Relaxed structures from a DFT study of the etch step (*CH2)SiF(CH3)2 + HF(g) → *CH3 + SiF2(CH3)2(g) (HF breaking the last Si-C back bond) on α-cristobalite SiO2(101) with 4.9 single silanols per nm²

They can include metastable forms, forms that only their symmetry keeps from distorting, and reference structures, such as a clean host or a free molecule. Many lattices were held, and may come from another functional. Learned potentials proposed many of the starting structures, and made any amorphous part.

A slab (3 C, 2 F, 24 H, 63 O and 33 Si atoms), relaxed in r2SCAN+rVV10 with the first 40 atoms held:
125
Lattice="12.8567 0 0 -2.0524 12.6918 0 0 0 27.5" pbc="T T F"
H 7.08 2.814 6
H 3.353 5.987 6
H -0.375 9.16 6
H 8.755 12.333 6
H 1.73 0.184 6.474
H 10.859 3.357 6.474
H 7.132 6.53 6.474
H 3.405 9.703 6.474
O 5.86 1.102 7.332
O 2.133 4.275 7.332
O 11.262 7.448 7.332
O 7.535 10.621 7.332
Si 6.589 2.542 7.355
Si 2.862 5.715 7.355
Si -0.866 8.888 7.355
Si 8.264 12.061 7.355
Si 2.254 0.295 7.843
O 9.267 0.518 7.773
Si 11.383 3.467 7.843
O 5.539 3.691 7.773
Si 7.656 6.64 7.843
O 1.812 6.864 7.773
Si 3.929 9.813 7.843
O 10.941 10.037 7.773
O 0 2.816 7.898
O 9.129 5.989 7.898
O 5.402 9.162 7.898
O 1.675 12.335 7.898
Si 5.232 0.017 8.345
O 2.383 1.84 8.29
Si 1.505 3.19 8.345
O 11.512 5.013 8.29
Si 10.634 6.363 8.345
O 7.785 8.186 8.29
Si 6.907 9.536 8.345
O 4.058 11.358 8.29
O 7.806 2.577 8.414
O 4.078 5.75 8.414
O 0.351 8.923 8.414
O 9.481 12.096 8.414
Si 9.108 1.721 8.844
Si 10.775 11.236 8.849
O 10.409 2.676 8.868
Si 5.379 4.892 8.853
O 6.681 5.849 8.865
Si 1.65 8.064 8.857
O 2.953 9.022 8.866
O -0.772 12.186 8.868
O 5.234 0.628 9.842
O 1.549 3.849 9.814
O 10.671 7.015 9.818
O 6.921 10.176 9.828
O 8.933 1.139 10.346
O 5.212 4.299 10.349
O 10.514 10.664 10.334
O 1.462 7.486 10.354
O 0.199 2.113 11.221
O 9.219 5.347 11.217
Si 4.652 0.413 11.331
Si 0.911 3.568 11.263
Si 10.012 6.759 11.262
O 5.497 8.541 11.303
Si 6.297 9.947 11.296
O 1.853 11.676 11.427
O -0.158 4.727 11.612
O 8.992 7.955 11.616
O 3.633 1.613 11.693
O 5.31 11.174 11.661
Si 9.5 1.381 11.838
Si 11.093 10.818 11.838
Si 5.716 4.528 11.874
Si 1.956 7.662 11.89
O -0.298 10.154 11.893
O 10.961 0.754 12.072
O 7.185 3.9 12.123
O 3.436 7.05 12.091
O 9.596 2.942 12.215
O 5.842 6.097 12.22
O -1.597 12.373 12.25
O 2.063 9.216 12.313
O 5.874 0.493 12.397
Si 12.517 1.08 12.355
O 2.078 3.63 12.379
Si 8.729 4.299 12.356
O 11.178 6.753 12.383
Si 4.97 7.45 12.388
O 7.488 9.975 12.392
Si 1.178 10.567 12.405
Si -0.37 5.871 12.744
Si 3.392 2.784 12.792
O 0.919 6.841 12.829
Si 8.785 9.084 12.762
O 10.085 10.043 12.841
Si 5.125 12.305 12.811
O 8.494 0.604 12.863
O 4.681 3.761 12.854
O -0.133 1.766 13.816
O 8.959 4.957 13.829
O 5.121 8.05 13.887
O 1.032 11.097 13.919
H 0.756 1.701 14.193
O 3.011 2.167 14.244
H 9.873 4.929 14.153
O -0.747 5.163 14.165
H 6.024 8.157 14.218
O 8.418 8.383 14.185
H -0.347 4.305 14.349
H 9.261 0.522 14.415
H 6.569 2.297 14.429
H 8.795 7.515 14.366
H 1.684 11.648 14.368
H 4.228 10.787 14.484
C 4.908 11.651 14.507
H 3.615 1.55 14.68
H 5.868 11.276 14.88
F 9.572 0.47 15.302
F 4.646 0.172 15.391
C 6.737 1.969 15.459
Si 6.272 0.199 15.717
H 7.787 2.142 15.705
H 6.131 2.605 16.113
C 4.412 12.317 17.46
H 4.058 11.289 17.576
H 5.47 12.342 17.736
H 5.918 0.261 18.162

A slab (3 C, 2 F, 24 H, 63 O and 33 Si atoms), relaxed in r2SCAN+rVV10 with the first 40 atoms held:
125
Lattice="12.8567 0 0 -2.0524 12.6918 0 0 0 27.5" pbc="T T F"
H 7.08 2.814 6
H 3.353 5.987 6
H -0.375 9.16 6
H 8.755 12.333 6
H 1.73 0.184 6.474
H 10.859 3.357 6.474
H 7.132 6.53 6.474
H 3.405 9.703 6.474
O 5.86 1.102 7.332
O 2.133 4.275 7.332
O 11.262 7.448 7.332
O 7.535 10.621 7.332
Si 6.589 2.542 7.355
Si 2.862 5.715 7.355
Si -0.866 8.888 7.355
Si 8.264 12.061 7.355
Si 2.254 0.295 7.843
O 9.267 0.518 7.773
Si 11.383 3.467 7.843
O 5.539 3.691 7.773
Si 7.656 6.64 7.843
O 1.812 6.864 7.773
Si 3.929 9.813 7.843
O 10.941 10.037 7.773
O 0 2.816 7.898
O 9.129 5.989 7.898
O 5.402 9.162 7.898
O 1.675 12.335 7.898
Si 5.232 0.017 8.345
O 2.383 1.84 8.29
Si 1.505 3.19 8.345
O 11.512 5.013 8.29
Si 10.634 6.363 8.345
O 7.785 8.186 8.29
Si 6.907 9.536 8.345
O 4.058 11.358 8.29
O 7.806 2.577 8.414
O 4.078 5.75 8.414
O 0.351 8.923 8.414
O 9.481 12.096 8.414
Si 9.109 1.722 8.849
Si 5.379 4.892 8.85
O 10.409 2.68 8.865
O 6.68 5.848 8.866
Si 1.649 8.065 8.855
O 2.954 9.019 8.866
Si 10.777 11.238 8.851
O -0.773 12.19 8.867
O 5.252 0.622 9.849
O 1.528 3.847 9.814
O 10.663 7.012 9.821
O 6.92 10.166 9.829
O 8.939 1.152 10.349
O 5.194 4.291 10.34
O 10.542 10.668 10.344
O 1.445 7.499 10.356
O 0.104 2.149 11.222
Si 0.856 3.584 11.249
O 9.168 5.372 11.219
Si 4.606 0.384 11.311
Si 9.978 6.775 11.255
O 5.443 8.551 11.289
Si 6.252 9.955 11.28
O 1.754 11.667 11.301
O 3.6 1.609 11.647
O -0.185 4.771 11.586
O 8.972 7.989 11.589
O 5.273 11.194 11.606
Si 9.419 1.397 11.875
Si 5.672 4.532 11.868
Si 1.918 7.684 11.896
Si 11.047 10.858 11.871
O -0.349 10.205 12.042
O 10.882 0.774 12.148
O 7.14 3.919 12.146
O 3.39 7.064 12.115
O 9.55 2.969 12.227
O 5.789 6.103 12.204
O 2.028 9.243 12.313
O -1.663 12.421 12.26
Si 12.439 1.121 12.371
O 2.028 3.628 12.362
Si 8.685 4.324 12.362
O 11.131 6.766 12.393
Si 4.93 7.462 12.382
O 7.421 9.964 12.4
Si 1.17 10.611 12.391
O 5.742 0.379 12.469
Si 3.342 2.77 12.746
Si -0.409 5.891 12.738
O 8.345 0.668 12.832
O 4.62 3.762 12.834
O 0.869 6.877 12.833
Si 8.736 9.095 12.751
O 10.006 10.092 12.847
Si 5.078 12.278 12.811
O -0.166 1.822 13.825
O 8.917 5.001 13.83
O 5.102 8.047 13.883
O 1.195 11.266 13.876
H 0.75 1.789 14.143
H 9.836 4.981 14.142
O -0.765 5.15 14.148
O 2.949 2.133 14.192
H 6.007 8.172 14.199
O 8.393 8.361 14.164
H -0.424 4.255 14.268
H 8.736 7.469 14.295
H 2.028 11.462 14.313
C 5.019 11.42 14.434
H 3.452 1.375 14.522
H 4.249 10.644 14.458
H 5.977 10.913 14.586
H 6.052 3.233 14.816
H 7.29 1.984 14.979
H 4.868 12.093 15.278
C 6.603 2.626 15.538
F 4.699 0.564 15.634
H 7.205 3.301 16.154
Si 5.45 1.652 16.579
H 3.507 3.116 16.769
C 4.148 2.583 17.475
F 6.275 0.745 17.596
H 3.523 1.907 18.063
H 4.588 3.316 18.157

A slab (3 C, 2 F, 24 H, 63 O and 33 Si atoms), relaxed in r2SCAN+rVV10 with the first 40 atoms held:
125
Lattice="12.8567 0 0 -2.0524 12.6918 0 0 0 27.5" pbc="T T F"
H 7.08 2.814 6
H 3.353 5.987 6
H -0.375 9.16 6
H 8.755 12.333 6
H 1.73 0.184 6.474
H 10.859 3.357 6.474
H 7.132 6.53 6.474
H 3.405 9.703 6.474
O 5.86 1.102 7.332
O 2.133 4.275 7.332
O 11.262 7.448 7.332
O 7.535 10.621 7.332
Si 6.589 2.542 7.355
Si 2.862 5.715 7.355
Si -0.866 8.888 7.355
Si 8.264 12.061 7.355
Si 2.254 0.295 7.843
O 9.267 0.518 7.773
Si 11.383 3.467 7.843
O 5.539 3.691 7.773
Si 7.656 6.64 7.843
O 1.812 6.864 7.773
Si 3.929 9.813 7.843
O 10.941 10.037 7.773
O 0 2.816 7.898
O 9.129 5.989 7.898
O 5.402 9.162 7.898
O 1.675 12.335 7.898
Si 5.232 0.017 8.345
O 2.383 1.84 8.29
Si 1.505 3.19 8.345
O 11.512 5.013 8.29
Si 10.634 6.363 8.345
O 7.785 8.186 8.29
Si 6.907 9.536 8.345
O 4.058 11.358 8.29
O 7.806 2.577 8.414
O 4.078 5.75 8.414
O 0.351 8.923 8.414
O 9.481 12.096 8.414
Si 9.106 1.721 8.845
O 10.41 2.675 8.866
Si 5.379 4.89 8.854
O 6.68 5.848 8.866
Si 1.651 8.066 8.859
O 2.955 9.021 8.866
Si 10.776 11.239 8.852
O -0.773 12.189 8.868
O 5.263 0.639 9.832
O 1.539 3.827 9.825
O 10.669 7.009 9.822
O 6.908 10.169 9.831
O 8.907 1.14 10.335
O 5.203 4.288 10.345
O 10.531 10.683 10.348
O 1.461 7.511 10.366
O 9.222 5.326 11.217
Si 4.62 0.398 11.289
O 0.157 2.124 11.265
Si 0.895 3.566 11.274
Si 10.001 6.746 11.261
O 5.484 8.514 11.288
Si 6.263 9.934 11.291
O 1.763 11.683 11.289
O 3.6 1.614 11.608
O -0.151 4.75 11.607
O 8.975 7.942 11.607
O 5.26 11.143 11.656
Si 9.427 1.348 11.85
Si 5.698 4.502 11.875
Si 1.937 7.695 11.909
Si 11.058 10.841 11.871
O -0.327 10.2 11.991
O 10.892 0.698 12.05
O 7.175 3.894 12.121
O 3.411 7.08 12.129
O 9.576 2.913 12.232
O 5.798 6.07 12.227
O 2.029 9.25 12.342
O -1.659 12.394 12.317
O 5.779 0.424 12.414
Si 12.425 1.092 12.366
O 2.063 3.609 12.393
Si 8.722 4.279 12.355
O 11.159 6.75 12.391
Si 4.96 7.443 12.395
O 7.451 9.952 12.392
Si 1.185 10.624 12.379
Si -0.379 5.882 12.747
O 8.388 0.603 12.829
Si 3.382 2.739 12.753
O 4.669 3.71 12.844
O 0.892 6.873 12.838
Si 8.751 9.067 12.753
O 10.037 10.046 12.845
Si 5.064 12.274 12.816
O -0.225 1.844 13.8
O 8.946 4.954 13.824
O 5.161 8.04 13.888
O 1.32 11.249 13.872
H 1.14 12.189 13.994
H 9.86 4.936 14.148
O 3.12 1.989 14.181
O -0.735 5.149 14.161
H 6.073 8.111 14.2
O 8.396 8.349 14.172
H -0.369 4.265 14.287
H 8.752 7.465 14.323
H 12.08 1.539 14.545
H 2.198 2.017 14.466
C 4.864 11.578 14.498
H 6.859 2.214 14.582
H 3.874 11.108 14.562
H 5.6 10.779 14.657
H 5.343 1.752 15.353
C 6.428 1.795 15.495
Si 7.106 0.119 15.872
H 10.201 0.857 15.89
F 11.092 1.177 15.885
F 8.736 0.304 16.042
H 6.628 2.49 16.315
H 3.392 11.992 17.483
C 4.475 12.145 17.499
H 4.943 11.182 17.72
H 6.757 0.142 18.316

A slab (3 C, 2 F, 24 H, 63 O and 33 Si atoms), relaxed in r2SCAN+rVV10 with the first 40 atoms held:
125
Lattice="12.8567 0 0 -2.0524 12.6918 0 0 0 27.5" pbc="T T F"
H 7.08 2.814 6
H 3.353 5.987 6
H -0.375 9.16 6
H 8.755 12.333 6
H 1.73 0.184 6.474
H 10.859 3.357 6.474
H 7.132 6.53 6.474
H 3.405 9.703 6.474
O 5.86 1.102 7.332
O 2.133 4.275 7.332
O 11.262 7.448 7.332
O 7.535 10.621 7.332
Si 6.589 2.542 7.355
Si 2.862 5.715 7.355
Si -0.866 8.888 7.355
Si 8.264 12.061 7.355
Si 2.254 0.295 7.843
O 9.267 0.518 7.773
Si 11.383 3.467 7.843
O 5.539 3.691 7.773
Si 7.656 6.64 7.843
O 1.812 6.864 7.773
Si 3.929 9.813 7.843
O 10.941 10.037 7.773
O 0 2.816 7.898
O 9.129 5.989 7.898
O 5.402 9.162 7.898
O 1.675 12.335 7.898
Si 5.232 0.017 8.345
O 2.383 1.84 8.29
Si 1.505 3.19 8.345
O 11.512 5.013 8.29
Si 10.634 6.363 8.345
O 7.785 8.186 8.29
Si 6.907 9.536 8.345
O 4.058 11.358 8.29
O 7.806 2.577 8.414
O 4.078 5.75 8.414
O 0.351 8.923 8.414
O 9.481 12.096 8.414
Si 9.108 1.722 8.845
O 10.409 2.676 8.867
Si 5.379 4.892 8.853
O 6.68 5.849 8.864
Si 1.65 8.064 8.857
O 2.953 9.021 8.866
Si 10.775 11.237 8.85
O -0.772 12.186 8.868
O 5.232 0.628 9.842
O 1.549 3.85 9.813
O 10.674 7.017 9.817
O 6.922 10.174 9.828
O 8.932 1.145 10.348
O 5.208 4.298 10.348
O 10.517 10.666 10.337
O 1.462 7.488 10.355
O 0.194 2.116 11.215
O 9.217 5.349 11.21
Si 4.645 0.413 11.329
Si 0.907 3.569 11.26
Si 10.01 6.761 11.258
O 5.484 8.543 11.294
Si 6.29 9.945 11.292
O 1.839 11.68 11.42
O -0.16 4.732 11.605
O 8.991 7.96 11.607
O 5.304 11.177 11.647
O 3.63 1.618 11.689
Si 9.492 1.387 11.843
Si 11.083 10.823 11.846
Si 5.709 4.533 11.872
Si 1.949 7.667 11.893
O -0.308 10.16 11.913
O 10.955 0.766 12.081
O 7.18 3.908 12.122
O 3.429 7.055 12.099
O 9.584 2.947 12.228
O 5.834 6.103 12.212
O 2.054 9.222 12.314
O -1.608 12.379 12.254
O 5.866 0.488 12.397
Si 12.513 1.089 12.357
O 2.075 3.633 12.375
Si 8.723 4.31 12.355
O 11.174 6.754 12.381
Si 4.964 7.455 12.386
O 7.474 9.967 12.394
Si 1.172 10.576 12.41
Si -0.375 5.87 12.742
Si 3.388 2.786 12.79
O 0.911 6.844 12.829
Si 8.776 9.079 12.761
O 10.066 10.052 12.843
Si 5.118 12.298 12.805
O 8.487 0.597 12.859
O 4.675 3.765 12.853
O -0.13 1.789 13.811
O 8.952 4.985 13.821
O 5.128 8.055 13.884
O 1.043 11.115 13.923
H 9.864 4.957 14.15
H 0.759 1.719 14.19
O 3.006 2.171 14.243
O -0.752 5.155 14.158
H 6.032 8.161 14.211
O 8.416 8.36 14.175
H -0.376 4.282 14.326
H 8.758 7.47 14.321
H 9.306 0.429 14.369
H 6.642 2.272 14.401
H 1.703 11.659 14.367
H 4.209 10.781 14.473
C 4.901 11.635 14.498
H 3.615 1.564 14.685
H 5.858 11.244 14.861
F 9.656 0.333 15.238
F 4.673 0.2 15.399
C 6.814 1.95 15.432
Si 6.299 0.196 15.713
H 7.874 2.091 15.661
H 6.239 2.614 16.086
C 4.447 12.327 17.459
H 4.066 11.312 17.596
H 5.51 12.324 17.717
H 5.983 0.295 18.161

A slab (3 C, 2 F, 24 H, 63 O and 33 Si atoms), relaxed in r2SCAN+rVV10 with the first 40 atoms held:
125
Lattice="12.8567 0 0 -2.0524 12.6918 0 0 0 27.5" pbc="T T F"
H 7.08 2.814 6
H 3.353 5.987 6
H -0.375 9.16 6
H 8.755 12.333 6
H 1.73 0.184 6.474
H 10.859 3.357 6.474
H 7.132 6.53 6.474
H 3.405 9.703 6.474
O 5.86 1.102 7.332
O 2.133 4.275 7.332
O 11.262 7.448 7.332
O 7.535 10.621 7.332
Si 6.589 2.542 7.355
Si 2.862 5.715 7.355
Si -0.866 8.888 7.355
Si 8.264 12.061 7.355
Si 2.254 0.295 7.843
O 9.267 0.518 7.773
Si 11.383 3.467 7.843
O 5.539 3.691 7.773
Si 7.656 6.64 7.843
O 1.812 6.864 7.773
Si 3.929 9.813 7.843
O 10.941 10.037 7.773
O 0 2.816 7.898
O 9.129 5.989 7.898
O 5.402 9.162 7.898
O 1.675 12.335 7.898
Si 5.232 0.017 8.345
O 2.383 1.84 8.29
Si 1.505 3.19 8.345
O 11.512 5.013 8.29
Si 10.634 6.363 8.345
O 7.785 8.186 8.29
Si 6.907 9.536 8.345
O 4.058 11.358 8.29
O 7.806 2.577 8.414
O 4.078 5.75 8.414
O 0.351 8.923 8.414
O 9.481 12.096 8.414
Si 9.1 1.721 8.835
O 10.411 2.666 8.87
Si 5.381 4.892 8.85
O 6.681 5.851 8.864
Si 1.65 8.063 8.854
O 2.952 9.022 8.867
Si 10.776 11.237 8.852
O -0.772 12.188 8.869
O 5.248 0.631 9.844
O 1.554 3.813 9.831
O 10.694 7.021 9.815
O 6.927 10.181 9.826
O 8.84 1.137 10.319
O 5.228 4.294 10.343
O 1.465 7.469 10.347
O 10.541 10.669 10.346
O 9.335 5.271 11.192
Si 4.696 0.408 11.345
O 0.289 2.078 11.331
Si 0.98 3.538 11.31
Si 10.065 6.714 11.262
O 5.53 8.51 11.271
Si 6.321 9.919 11.297
O 1.879 11.672 11.393
O 9.003 7.868 11.635
O 3.686 1.602 11.741
O -0.098 4.693 11.655
O 5.324 11.12 11.704
O 10.959 0.651 11.813
Si 9.499 1.32 11.773
Si 5.78 4.519 11.851
Si 1.991 7.636 11.872
O -0.275 10.17 11.931
Si 11.097 10.8 11.86
O 3.473 7.025 12.049
O 7.254 3.889 12.06
O 9.639 2.862 12.217
O 5.901 6.088 12.199
Si 12.443 1.037 12.348
Si 8.801 4.243 12.33
O 2.086 9.194 12.287
O -1.644 12.336 12.347
O 5.925 0.458 12.406
O 2.168 3.635 12.399
O 11.238 6.736 12.375
Si 5.006 7.424 12.361
O 7.525 9.921 12.38
Si 1.231 10.562 12.368
Si 3.477 2.789 12.833
Si -0.319 5.853 12.764
O 0.97 6.828 12.838
Si 8.805 9.013 12.765
O 10.115 9.962 12.839
O 8.559 0.526 12.851
O 4.774 3.758 12.852
Si 5.157 12.259 12.852
O 12.395 1.755 13.8
O 9.019 4.916 13.798
O 5.132 8.026 13.861
O 1.302 11.199 13.863
H 9.929 4.898 14.133
H 9.529 0.394 14.183
O -0.702 5.178 14.197
H 6.024 8.126 14.219
O 8.439 8.326 14.193
O 3.173 2.242 14.321
H 8.761 7.43 14.347
H 11.775 1.355 14.429
H -0.271 4.343 14.416
H 6.506 2.263 14.46
H 0.865 10.729 14.577
H 4.252 10.829 14.581
C 4.997 11.634 14.561
H 3.851 1.763 14.803
H 5.956 11.176 14.84
F 10.171 0.409 14.887
H 8.087 2.104 15.232
C 7.013 1.96 15.382
H 2.125 12.646 15.511
Si 6.616 0.214 15.873
H 6.701 2.648 16.174
C 4.838 0.037 16.379
H 4.506 0.863 17.014
H 2.657 11.804 16.951
F 5.455 12.56 17.164

A slab (3 C, 2 F, 24 H, 63 O and 33 Si atoms), relaxed in r2SCAN+rVV10 with the first 40 atoms held:
125
Lattice="12.8567 0 0 -2.0524 12.6918 0 0 0 27.5" pbc="T T F"
H 7.08 2.814 6
H 3.353 5.987 6
H -0.375 9.16 6
H 8.755 12.333 6
H 1.73 0.184 6.474
H 10.859 3.357 6.474
H 7.132 6.53 6.474
H 3.405 9.703 6.474
O 5.86 1.102 7.332
O 2.133 4.275 7.332
O 11.262 7.448 7.332
O 7.535 10.621 7.332
Si 6.589 2.542 7.355
Si 2.862 5.715 7.355
Si -0.866 8.888 7.355
Si 8.264 12.061 7.355
Si 2.254 0.295 7.843
O 9.267 0.518 7.773
Si 11.383 3.467 7.843
O 5.539 3.691 7.773
Si 7.656 6.64 7.843
O 1.812 6.864 7.773
Si 3.929 9.813 7.843
O 10.941 10.037 7.773
O 0 2.816 7.898
O 9.129 5.989 7.898
O 5.402 9.162 7.898
O 1.675 12.335 7.898
Si 5.232 0.017 8.345
O 2.383 1.84 8.29
Si 1.505 3.19 8.345
O 11.512 5.013 8.29
Si 10.634 6.363 8.345
O 7.785 8.186 8.29
Si 6.907 9.536 8.345
O 4.058 11.358 8.29
O 7.806 2.577 8.414
O 4.078 5.75 8.414
O 0.351 8.923 8.414
O 9.481 12.096 8.414
Si 9.11 1.722 8.845
Si 10.775 11.237 8.849
O 10.408 2.681 8.865
Si 5.379 4.892 8.852
O 6.68 5.849 8.865
Si 1.65 8.064 8.856
O 2.953 9.021 8.866
O -0.773 12.187 8.868
O 5.236 0.624 9.846
O 1.54 3.843 9.817
O 10.668 7.013 9.819
O 6.909 10.174 9.83
O 8.946 1.137 10.339
O 5.213 4.295 10.347
O 10.52 10.659 10.334
O 1.458 7.485 10.352
O 0.159 2.127 11.231
O 9.204 5.352 11.221
Si 4.616 0.399 11.319
Si 0.891 3.571 11.262
Si 9.999 6.763 11.258
O 5.477 8.53 11.285
Si 6.268 9.942 11.291
O 1.78 11.677 11.365
O -0.164 4.747 11.604
O 8.981 7.964 11.605
O 3.61 1.617 11.67
O 5.271 11.155 11.666
Si 11.07 10.825 11.847
Si 9.464 1.372 11.854
Si 5.705 4.525 11.875
Si 1.943 7.673 11.889
O -0.329 10.148 11.948
O 10.929 0.747 12.102
O 7.174 3.906 12.142
O 3.417 7.054 12.105
O 9.587 2.942 12.212
O 5.821 6.094 12.219
O -1.619 12.383 12.243
O 2.05 9.231 12.297
O 5.794 0.428 12.432
Si 12.484 1.084 12.36
O 2.057 3.628 12.379
Si 8.723 4.297 12.358
O 11.158 6.758 12.387
Si 4.955 7.451 12.383
O 7.452 9.96 12.396
Si 1.162 10.581 12.393
Si -0.383 5.884 12.739
O 8.411 0.629 12.82
Si 3.374 2.778 12.779
O 4.665 3.753 12.847
O 0.899 6.862 12.83
Si 8.76 9.084 12.755
O 10.042 10.065 12.843
Si 5.099 12.297 12.813
O -0.149 1.759 13.829
O 8.971 4.955 13.833
O 5.123 8.054 13.88
O 1.08 11.142 13.903
H 9.902 4.969 14.109
H 0.755 1.712 14.174
O 2.994 2.158 14.23
O -0.758 5.167 14.158
H 6.029 8.167 14.197
O 8.409 8.367 14.176
H -0.35 4.311 14.335
H 8.77 7.486 14.327
H 1.754 11.697 14.309
H 6.624 2.292 14.393
H 4.296 10.758 14.549
C 4.939 11.649 14.525
H 3.613 1.563 14.675
H 5.932 11.32 14.858
F 4.706 0.26 15.388
C 6.92 1.943 15.387
H 8.014 1.982 15.427
Si 6.325 0.22 15.717
H 6.513 2.64 16.126
C 4.419 12.405 17.485
H 8.45 2.985 17.558
H 3.966 11.424 17.655
H 5.471 12.351 17.778
H 5.989 0.439 18.144
F 8.373 2.367 18.238

A slab (1 C, 18 H, 63 O and 32 Si atoms), relaxed in r2SCAN+rVV10 with the first 40 atoms held:
114
Lattice="12.8567 0 0 -2.0524 12.6918 0 0 0 27.5" pbc="T T F"
H 7.08 2.814 6
H 3.353 5.987 6
H -0.375 9.16 6
H 8.755 12.333 6
H 1.73 0.184 6.474
H 10.859 3.357 6.474
H 7.132 6.53 6.474
H 3.405 9.703 6.474
O 5.86 1.102 7.332
O 2.133 4.275 7.332
O 11.262 7.448 7.332
O 7.535 10.621 7.332
Si 6.589 2.542 7.355
Si 2.862 5.715 7.355
Si -0.866 8.888 7.355
Si 8.264 12.061 7.355
Si 2.254 0.295 7.843
O 9.267 0.518 7.773
Si 11.383 3.467 7.843
O 5.539 3.691 7.773
Si 7.656 6.64 7.843
O 1.812 6.864 7.773
Si 3.929 9.813 7.843
O 10.941 10.037 7.773
O 0 2.816 7.898
O 9.129 5.989 7.898
O 5.402 9.162 7.898
O 1.675 12.335 7.898
Si 5.232 0.017 8.345
O 2.383 1.84 8.29
Si 1.505 3.19 8.345
O 11.512 5.013 8.29
Si 10.634 6.363 8.345
O 7.785 8.186 8.29
Si 6.907 9.536 8.345
O 4.058 11.358 8.29
O 7.806 2.577 8.414
O 4.078 5.75 8.414
O 0.351 8.923 8.414
O 9.481 12.096 8.414
Si 9.109 1.721 8.85
Si 10.776 11.238 8.849
O 10.409 2.678 8.863
Si 5.378 4.891 8.853
O 6.68 5.848 8.865
Si 1.649 8.065 8.855
O 2.953 9.02 8.868
O -0.772 12.187 8.868
O 5.262 0.625 9.84
O 1.54 3.834 9.822
O 10.672 7.015 9.818
O 6.904 10.167 9.833
O 8.94 1.151 10.349
O 5.191 4.299 10.345
O 10.533 10.664 10.339
O 1.44 7.504 10.357
O 0.128 2.128 11.227
O 9.185 5.355 11.198
Si 4.617 0.395 11.298
Si 0.879 3.564 11.262
Si 9.988 6.76 11.25
O 5.46 8.537 11.299
Si 6.256 9.95 11.295
O 1.757 11.679 11.305
O 3.594 1.611 11.605
O -0.165 4.75 11.599
O 8.976 7.968 11.588
O 5.27 11.173 11.657
Si 9.427 1.389 11.876
Si 5.674 4.521 11.877
Si 1.919 7.675 11.896
Si 11.046 10.84 11.862
O -0.343 10.183 12.012
O 10.893 0.763 12.133
O 7.15 3.913 12.124
O 3.393 7.062 12.103
O 9.561 2.961 12.23
O 5.786 6.09 12.229
Si 8.693 4.316 12.348
O 2.017 9.231 12.335
O -1.655 12.397 12.267
O 5.76 0.419 12.437
Si 12.448 1.103 12.37
O 2.038 3.599 12.392
O 11.144 6.75 12.384
Si 4.932 7.453 12.389
O 7.441 9.955 12.4
Si 1.174 10.608 12.363
Si 3.362 2.738 12.745
Si -0.4 5.876 12.741
O 8.364 0.654 12.833
O 4.63 3.737 12.837
O 0.874 6.869 12.838
Si 8.746 9.072 12.753
O 10.024 10.064 12.848
Si 5.069 12.296 12.829
O -0.166 1.794 13.829
O 8.916 5.02 13.805
O 1.303 11.343 13.818
O 5.078 8.049 13.89
H 0.75 1.776 14.146
H 9.822 4.975 14.146
O 3.011 2.014 14.165
O -0.759 5.15 14.157
H 5.974 8.18 14.225
O 8.418 8.333 14.164
H 3.42 1.154 14.321
H -0.413 4.26 14.295
H 8.691 7.411 14.255
H 4.178 10.733 14.49
C 4.915 11.54 14.491
H 1.116 10.812 14.596
H 5.874 11.119 14.805
H 4.616 12.287 15.232

A free molecule (2 C, 2 F, 6 H and 1 Si atoms), relaxed in r2SCAN+rVV10:
11
pbc="F F F"
Si -0.314 -0.425 -0.377
C 0.648 -0.953 1.1
H 1.698 -0.669 1.007
H 0.253 -0.491 2.008
H 0.602 -2.039 1.225
C -0.328 1.384 -0.717
H -0.985 1.612 -1.561
H -0.684 1.945 0.15
H 0.674 1.745 -0.963
F -1.819 -0.926 -0.214
F 0.256 -1.185 -1.658
